With DFT (PBEsol), we obtain for Ba3Ti2MnO9 (P-3m1) a calculated density of 6.418 g/cm^3, an average nearest-neighbour interatomic distance of 2.116 Å, an a of 5.565 Å, a length of lattice vector c of 6.816 Å and a mean interatomic distance between titanium and its 6 nearest neighbouring atoms of 1.985 Å.
Calculations on Sn3Sb6Te7Se5 (P1) with r2SCAN+rVV10 yield a calculated density of 6.167 g/cm^3, an average nearest-neighbour interatomic distance of 2.930 Å, an a of 7.334 Å, a b lattice parameter of 7.344 Å, a length of lattice vector c of 13.91 Å and a mean interatomic distance between tellurium and its 3 nearest neighbouring atoms of 3.039 Å.
With HSE06+D3, we obtain for ordered ZnTe0.375Se0.625 (Cm) a calculated density of 5.343 g/cm^3, an average nearest-neighbour interatomic distance of 2.489 Å, an a of 14.32 Å, a b lattice parameter of 8.294 Å, a length of lattice vector c of 8.421 Å and a lattice parameter β (conventional cell) of 126.1 degrees.
With DFT (r2SCAN), we obtain for Zr2HfSiO8 (I-4) a calculated density of 6.712 g/cm^3, an average nearest-neighbour interatomic distance of 1.878 Å, an a of 4.951 Å, a length of lattice vector c of 10.44 Å and a mean interatomic distance between silicon and its 4 nearest neighbouring atoms of 1.663 Å.
Calculations on ordered Zn0.75Hg0.25S0.25Se0.75 (Pm) with DFT (PBEsol) yield a calculated density of 5.989 g/cm^3, an average nearest-neighbour interatomic distance of 2.412 Å, an a of 6.634 Å, a b lattice parameter of 4.000 Å, a length of lattice vector c of 6.956 Å and a lattice parameter β (conventional cell) of 90.00 degrees.
Calculations on Rh6CuNiAl4 (I4/mmm) with DFT (r2SCAN) yield a calculated density of 9.012 g/cm^3, an average nearest-neighbour interatomic distance of 2.547 Å, an a of 4.198 Å, a length of lattice vector c of 17.72 Å, a mean interatomic distance between copper and its 14 nearest neighbouring atoms of 2.731 Å and a mean interatomic distance between nickel and its 14 nearest neighbouring atoms of 2.734 Å.
With DFT (PBEsol), we obtain for ordered Rb0.5Na0.5PbSb0.75As0.25 (Cm) a calculated density of 5.941 g/cm^3, an average nearest-neighbour interatomic distance of 3.042 Å, an a of 25.16 Å, a b lattice parameter of 4.483 Å, a length of lattice vector c of 7.739 Å and a lattice parameter β (conventional cell) of 107.9 degrees.
With DFT (r2SCAN), we obtain for Mg4Pd6SnPb (C2/m) a calculated density of 8.781 g/cm^3, an average nearest-neighbour interatomic distance of 2.731 Å, an a of 13.64 Å, a b lattice parameter of 4.547 Å, a length of lattice vector c of 7.921 Å and a lattice parameter β (conventional cell) of 125.2 degrees.
With DFT (PBEsol), we obtain for Fe4CoNiSn6 (Immm) a calculated density of 8.671 g/cm^3, an average nearest-neighbour interatomic distance of 2.568 Å, an a of 5.129 Å, a b lattice parameter of 8.561 Å, a length of lattice vector c of 9.188 Å and a mean interatomic distance between cobalt and its 10 nearest neighbouring atoms of 2.617 Å.
Calculations on CdIn2SnAs3P (Cm) with DFT (r2SCAN) yield a calculated density of 5.368 g/cm^3, an average nearest-neighbour interatomic distance of 2.581 Å, an a of 8.593 Å, a b lattice parameter of 8.588 Å, a length of lattice vector c of 7.374 Å and a lattice parameter β (conventional cell) of 125.4 degrees.
With DFT (r2SCAN), we obtain for V7WMo4Pd4 (I4mm) a calculated density of 9.711 g/cm^3, an average nearest-neighbour interatomic distance of 2.614 Å, an a of 4.348 Å, a length of lattice vector c of 24.42 Å, a mean interatomic distance between vanadium and its 14 nearest neighbouring atoms of 2.824 Å and a mean interatomic distance between tungsten and its 14 nearest neighbouring atoms of 2.840 Å.
With hybrid DFT (HSE06), we obtain for B8As3P5 (Cm) a calculated density of 3.946 g/cm^3, an average nearest-neighbour interatomic distance of 1.970 Å, an a of 11.24 Å, a b lattice parameter of 6.488 Å, a length of lattice vector c of 5.377 Å and a lattice parameter β (conventional cell) of 90.00 degrees.